Calculated properties

compound, case, functional, remark, quadrupole coupling C_Q of ¹⁷O [MHz], field-gradient asymmetry η
a-InGaZnO₄ cooled at a rate of 3 × 10¹² K/s, "O atom (bonded to 1 In, 2 Ga and 1 Zn at 1.93 to 2.40 Å), pristine structure from quench run 4", r2SCAN, such values missed their lab check; a learned potential made the glass, -2.66, 0.70